GGA-PBEsol gives a (100)-cut slab of RuCaP (~12 Å thick, indexed on the ordered crystal's axes, outermost Ca replaced by Mg) a work function Φ of 4.2 eV.
r²SCAN gives monoclinic ZnMgSSe [Pm, no. 6] a volume per atom of 23 Å^3/atom.
HISS predicts that the (10-11) surface plane of rhombohedral AlGa8Ni6 [R-3, no. 148] (11.1 Å slab) has a work function Φ of 4.6 eV.
GGA-PBEsol gives tetragonal B2NP [P-4m2, no. 115] a C13 of 125.9 GPa, a C33 of 477.5 GPa, a C44 of 236.9 GPa, a νH of 0.157, a hardness (Vickers, empirical estimate) of 31.83 GPa and a speed of sound (longitudinal, polycrystalline) of 12.64 km/s.
LDA gives a neutral S vacancy in Ti4SiC2S [P-6m2] (32-atom cell, from the pure elements) (remark: doubtful: it includes the strain energy of another functional's geometry) a ΔEf of 4.2 eV.
GGA-PBEsol predicts that the (100) surface of HfTi2SiO8 [Imm2] (9.6 Å film) has a surface energy γ of 0.9 J/m^2.
HSE gives the (11-20) surface of HgAsP [P3m1] (5.2 Å film) a computed band gap Eg of 1.3 eV.
HISS gives a neutral missing gallium atom (v_Ga) (next to 1 Ga, 2 S and 1 Te) in a sheet of Ga2TeS (supercell of 32 atoms) a computed largest energy gap near the Fermi level of 2.198 eV, a total magnetic moment per cell of 1 μ_B and a largest on-site spin moment of 0.127 μ_B.
HSE predicts that a zinc atom occupying a copper lattice site (Zn_Cu) in orthorhombic Cs4Cu2SbBi [Amm2, no. 38] (12.5% Zn doping) has a computed largest energy gap near the Fermi level of 0.850 eV, a computed energy separation between the highest filled and lowest empty states of 0.318 eV, a total magnetic moment per cell of 1 μ_B and a largest on-site spin moment of 0.082 μ_B.
HSE predicts that the (100) surface of GeSc2Te4 [I-4m2] (11.6 Å film) has a computed Eg^dir of 1.219 eV.
HISS gives a sheet of PbSnS2 [P21/c] (2 layers) an ionisation energy of 4.8 eV.
GGA-PBEsol gives the (100) surface of Cu2In2Sb [C2/m] (4.3 Å film) an average nearest-neighbor distance of 2.656 Å, a film thickness (nucleus to nucleus) of 3.382 Å and a minimum atomic pair distance r_min of 2.471 Å.
GGA-PBEsol predicts that a lead atom occupying an aluminum lattice site (Pb_Al) in G-phase Al12Mn (substituted fraction x = 1/24) has a substitution energy E_sub of 1.4 eV.
BEEF-vdW predicts that neutral lithium in an interstitial position (Li_i) in tetragonal CoCs3Cl5 [I4/mcm, no. 140] (supercell of 36 atoms) has a total magnetic moment per cell of 11 μ_B and a largest on-site spin moment of 2.396 μ_B.
r²SCAN predicts that a (110)-cut slab of NiTiGe (~8 Å thick, indexed on the ordered crystal's axes) has a computed band gap Eg of 0.2 eV.
r²SCAN predicts that a ruthenium atom occupying a rhodium lattice site (Ru_Rh) in tetragonal CuNiRhTa [I-4m2, no. 119] (12.5% Ru doping) has a D(E) averaged from about 0.4 eV below to about 0.4 eV above EF of 0.451 states/eV per atom.
LDA gives the (0001) surface plane of hexagonal Co [P6/mmm, no. 191] (8.0 Å slab) a D(E) averaged from about 0.2 eV below to about 0.2 eV above EF of 1.153 states/eV per atom, an electron spin polarization in an energy window around EF of -64.63 % and a largest on-site spin moment of 1.864 μ_B.
r²SCAN gives the (100) surface plane of tetragonal SnAg2BeS4 [I-4, no. 82] (14.1 Å slab) a surface energy γ of 0.8 J/m^2.
GGA-PBEsol predicts that orthorhombic In2Rh3Hf [Cmmm, no. 65] has a volume per atom of 16 Å^3/atom.
r²SCAN gives the (110) surface of ScHfN2 [P4/mmm] (6.7 Å film) a D(E) averaged from about 0.2 eV below to about 0.2 eV above EF of 0.207 states/eV per atom.
r²SCAN predicts that a (100)-cut slab of In3MgBa (approximately 7 Å thick, with Ga on the outermost In sites) has a computed band gap Eg of 0.0 eV.
r2SCAN+rVV10 predicts that an indium atom occupying an aluminum lattice site (In_Al) (site 3 of 4) in monoclinic Al5Ni2Ti [P2/m, no. 10] (substituted fraction x = 1/20) (remark: doubtful: it includes the strain energy of another functional's geometry) has a substitution energy E_sub of 1.0 eV.
r2SCAN+SOC predicts that a hafnium atom occupying an yttrium lattice site (Hf_Y) (site 2 of 2) in monoclinic Ga4Zn2Y3 [C2/m, no. 12] (substituted fraction x = 1/9) has a D(E) averaged from about 0.4 eV below to about 0.4 eV above EF of 0.430 states/eV per atom.
r2SCAN+rVV10+SOC gives monoclinic CrClBr2 [C2/m, no. 12] a largest on-site spin moment of 3.016 μ_B and a largest single-atom μ_orb (magnitude) of 0.005 μ_B.